At the DFT-PBEsol level, ScCrIr6 [P4/mmm, no. 123] (on the lattice of TiCrIr6) shows a mean nearest-neighbor separation of 2.634 Å and a mean bond length between the Sc site and its 12 nearest neighbours of 2.726 Å.
According to DFT (r2SCAN), Ga5N4P [I-4m2, no. 119] (+1% biaxial strain in the (001) plane, other dimensions held) has a mean nearest-neighbor separation of 2.024 Å, a shortest P nearest-neighbour distance of 2.266 Å and a distance from phosphorus to the furthest atom in its first coordination sphere of 2.266 Å.
According to hybrid DFT (HSE06), Rb8AgAuBr6 [Immm, no. 71] (on the lattice of Cs8AgAuBr6) has a mean nearest-neighbor separation of 3.671 Å and a mean bond length between the Rb site and its 6 nearest neighbours of 3.710 Å.
According to DFT-PBEsol, Ta4RhFe3 [P4/mmm, no. 123] (+0.75% shear strain between [100] and [001]) has a mean nearest-neighbor separation of 2.632 Å, a shortest Fe nearest-neighbour distance of 2.616 Å and a distance from iron to the furthest atom in its first coordination sphere of 2.693 Å.
At the DFT (r2SCAN) level, YAu4Li2 [I4/mmm] (on the lattice of YAu4Ag2) shows a mean nearest-neighbor separation of 2.822 Å and a mean bond length between the Li site and its 10 nearest neighbours of 2.848 Å.
At the DFT-PBEsol level, RbNbS3 [Amm2, no. 38] (on the lattice of KNbS3) shows a mean nearest-neighbor separation of 2.484 Å and a mean bond length between the Rb site and its 11 nearest neighbours of 3.401 Å.
According to DFT (r2SCAN), Ca2Au4Zn3Ga [P-4m2, no. 115] (-4.5% uniaxial strain along [110], other dimensions held) has a mean nearest-neighbor separation of 2.648 Å, a shortest Zn nearest-neighbour distance of 2.482 Å and a distance from zinc to the furthest atom in its first coordination sphere of 2.597 Å.
At the hybrid DFT (HSE06) level, CsRbPtH4 [I-4m2, no. 119] (+2% uniaxial strain along [100], other dimensions held) shows a mean nearest-neighbor separation of 2.065 Å, a shortest Cs nearest-neighbour distance of 3.106 Å and a distance from cesium to the furthest atom in its first coordination sphere of 3.116 Å.
According to DFT-PBEsol, AgZn2InSe4 [Pm, no. 6] (on the lattice of AgZn2GaSe4) has a mean nearest-neighbor separation of 2.424 Å and a mean bond length between the In site and its 4 nearest neighbours of 2.580 Å.
At the DFT (r2SCAN) level, TaRu2In [Fm-3m] (+4.5% shear strain between [110] and [001]) shows a mean nearest-neighbor separation of 2.678 Å, a shortest Ru nearest-neighbour distance of 2.673 Å and a distance from ruthenium to the furthest atom in its first coordination sphere of 2.809 Å.
At the DFT (r2SCAN) level, Hf5Pb [Cmmm] (on the lattice of Nb5Pb) shows a mean nearest-neighbor separation of 2.855 Å and an avg. 1NN shell distance (Hf site) of 3.069 Å.
According to DFT (r2SCAN), Y2AuPd3 [P4mm] (+1.5% uniaxial strain along [100], other dimensions held) has a mean nearest-neighbor separation of 2.951 Å, a shortest Au nearest-neighbour distance of 2.976 Å and a distance from gold to the furthest atom in its first coordination sphere of 3.019 Å.
At the DFT (r2SCAN) level, Mo2GaC MAX phase (+6.75% shear strain between [1-100] and [11-20]) shows a mean nearest-neighbor separation of 2.248 Å, a shortest Mo nearest-neighbour distance of 2.085 Å and a distance from molybdenum to the furthest atom in its first coordination sphere of 2.151 Å.
According to hybrid DFT (HSE06), K3Na2AuO2Te [P-4m2, no. 115] (+2% biaxial strain in the (001) plane, other dimensions held) has a mean nearest-neighbor separation of 2.509 Å, a shortest O nearest-neighbour distance of 1.997 Å and a distance from oxygen to the furthest atom in its first coordination sphere of 1.997 Å.
According to hybrid DFT (HSE06), BaBiSe2F [P4/nmm, no. 129] (+1.5% uniaxial strain along [110], other dimensions held) has a mean nearest-neighbor separation of 2.710 Å, a shortest F nearest-neighbour distance of 2.654 Å and a distance from fluorine to the furthest atom in its first coordination sphere of 2.654 Å.
At the hybrid DFT (HSE06) level, P2-sodium cobalt oxide [P63/mmc, no. 194] (+3% shear strain between [1-100] and [0001]) shows a mean nearest-neighbor separation of 2.012 Å, a shortest Co nearest-neighbour distance of 1.920 Å and a distance from cobalt to the furthest atom in its first coordination sphere of 1.930 Å.
According to DFT (r2SCAN), Cu4AgAl5 [P4/mmm, no. 123] (+2.4% uniaxial strain along [110], other dimensions held) has a mean nearest-neighbor separation of 2.602 Å.
At the DFT-PBEsol level, Cu2InGa4 [C2/m] (on the lattice of Ag2InGa4) shows a mean nearest-neighbor separation of 2.711 Å and a mean bond length between the Cu site and its 10 nearest neighbours of 2.823 Å.
According to hybrid DFT (HSE06), YSc4GaN6 [P3m1, no. 156] (on the lattice of YSc4InN6) has a mean nearest-neighbor separation of 2.275 Å and a mean bond length between the Ga site and its 6 nearest neighbours of 2.224 Å.
According to DFT (r2SCAN), V4Cr [R-3m, no. 166] (-3% uniaxial strain along [0001], other dimensions held) has a mean nearest-neighbor separation of 2.460 Å, a shortest V nearest-neighbour distance of 2.419 Å and a distance from vanadium to the furthest atom in its first coordination sphere of 2.902 Å.
At the DFT (r2SCAN) level, Rh2Pt5 [C2/m, no. 12] (+2% uniaxial strain along [100], other dimensions held) shows a mean nearest-neighbor separation of 2.742 Å, a shortest Pt nearest-neighbour distance of 2.732 Å and a distance from platinum to the furthest atom in its first coordination sphere of 2.843 Å.
At the hybrid DFT (HSE06) level, Sn3P4 [P-43m, no. 215] (+1.6% biaxial strain in the (111) plane, other dimensions held) shows a mean nearest-neighbor separation of 2.544 Å, a shortest Sn nearest-neighbour distance of 2.541 Å and a distance from tin to the furthest atom in its first coordination sphere of 2.558 Å.
According to DFT-PBEsol, ordered SnS0.1Se0.1Te0.8 [C2/m, no. 12] (on the lattice of Pb10SSeTe8) has a mean nearest-neighbor separation of 3.081 Å and a mean bond length between the Sn site and its 6 nearest neighbours of 3.178 Å.
At the DFT-PBEsol level, TaCo4Cu [F-43m, no. 216] (+4.5% biaxial strain in the (001) plane, other dimensions held) shows a mean nearest-neighbor separation of 2.471 Å, a shortest Ta nearest-neighbour distance of 2.727 Å and a distance from tantalum to the furthest atom in its first coordination sphere of 2.904 Å.